r²SCAN+rVV10 gives the etch step (*O)SiF3 + HBr(g) → *OH + SiBrF3(g) (HBr breaking the last Si-O back bond; once the site has reacted with 1 HF) on α-quartz SiO2(0001) with a geminal silanol density of 9.7 nm⁻² (1.44 nm² cell) a length of the newly formed O–H bond in the product of 0.98 Å.